Q: What does PET-OMat-S (machine-learned potential) give for Al₄As₃GaN₂ (R3m)?
A: The E_f is -0.38 eV/atom.

Task: estimate the rVV10 result for Mo3SSe3Te2 (P3m1).
Answer: E_f -0.30 eV/atom

Task: estimate the PBEsol result for AgPSr₂ (R3̄m).
Answer: E_f -0.62 eV/atom

Task: estimate the r²SCAN result for AlGa₂LaO₆ (R3̄).
Answer: E_f -2.76 eV/atom

Task: estimate the BEEF-vdW result for BaCuSn₃ (I4mm).
Answer: E_f -0.39 eV/atom

Task: estimate the r²SCAN+rVV10 result for Ta2WSnTe8 (P3m1).
Answer: E_f -0.17 eV/atom

Task: estimate the r²SCAN result for elpasolite Cl₆Cs₂LiY.
Answer: E_f -2.46 eV/atom

Q: What does HSE06 give for RuPt2AgAl2 (P-4m2)?
A: The E_f is -0.21 eV/atom.

Q: What does OFR2 give for Co₆Ge₂Si (P6̄2m) (remark: doubtful: it includes the strain energy of another functional's geometry)?
A: The E_f is -0.15 eV/atom.

Task: estimate the r²SCAN+D3(BJ) result for AgBiCl₆Li₂ (R3) (remark: doubtful: it includes the strain energy of another functional's geometry).
Answer: E_f -1.45 eV/atom

Q: What does r²SCAN give for N₃Nb₂Zr (P4/nmm)?
A: The E_f is -1.39 eV/atom.

Q: What does BEEF-vdW give for Li2MgZnSb2 (P-4m2)?
A: The E_f is -0.44 eV/atom.

Q: What does r²SCAN give for Al₃Ga₂PSb₄ (R3m)?
A: The E_f is -0.30 eV/atom.

Q: What does PET-OMAD-S (machine-learned potential) give for AgCl₆Na₂Y (R3)?
A: The E_f is -1.76 eV/atom.

Q: What does PBEsol give for AlMoW₂ (P4₂/mmc)?
A: The E_f is -0.13 eV/atom.

Task: estimate the WC result for CoIrW₂ (Pmmm).
Answer: E_f -0.12 eV/atom